DFT results

At the r2SCAN+rVV10 level, the etch step H2O2(g) → H2O (near the surface, with no covalent bond to it) + O (on its neighbour Si and the site's own Si), with the surface's Si-Si (the named bond) parted (the first reaction of H2O2 near the Si-Si back bond of (*Si)2SiF2; once the site has reacted with 1 HF) on Si(111), with one H on each top Si atom (1.15 nm² cell) (remark: this method missed its lab check on barriers; another bond may react more easily) shows an activation energy from the adsorbed state of 0.32 eV, an energy of the TS referenced to the separated reactants of -0.01 eV, an E$_b$,rev of 5.32 eV and an overall activation barrier (maximum energy increase from any state to a subsequent one) of 0.32 eV. According to r2SCAN+rVV10, the etch step (*O)2SiF2 + HF(g) + HF(g) → (*O)SiF3 + *OH + HF(g) (HF breaking the Si-O back bond, with a second HF as the proton's relay) on amorphous SiO2 with 4.1 OH per nm² (at a site where one Si atom starts bonded to F at 1.58, F at 1.58, O at 1.59, O at 1.61 Å, 1.45 nm² cell) (remark: this method missed its lab check on barriers; one patch of a glass that a learned potential made; one site of one small amorphous model; the reference surface relaxed to a lower form; the surface is metastable, as it has a lower form) has an activation energy from the adsorbed state of 0.77 eV, an energy of the TS referenced to the separated reactants of -0.36 eV and an energy barrier of the back reaction from the adsorbed products of 0.70 eV. According to rev-vdW-DF2//r2SCAN+rVV10, the reaction O-H* + WCl5 → O-WCl4* + HCl on a-Al$_2$O$_3$ (7.2 OH/nm²) (simulation cell cross-section 1.11 nm²) (remark: r2SCAN+rVV10 missed its lab check on barriers; a lower path may exist; includes a surface proton's move; one patch of a glass that a learned potential made; the adsorbed molecule has a nearly broken bond; the slab has a lower form) has an activation barrier from the adsorbed state of 0.75 eV. At the ωB97M-V//r2SCAN+rVV10 level, the reaction SiCl4(g) → SiCl3* + Cl* (dissociative adsorption; SiCl3 goes to the Ge atom and Cl to the Si atom) at the two atoms of one dimer (bare Si and bare Ge) on otherwise H-covered Si(001)-2×1 (2.36 nm² cell) (remark: r2SCAN+rVV10 missed its lab check on barriers) shows an activation energy from the adsorbed state of 0.41 eV, an apparent barrier referenced to separated reactants of -0.12 eV, an energy barrier of the reverse step of 2.44 eV and an effective energy barrier (largest climb from any state to any later state on the path) of 0.41 eV.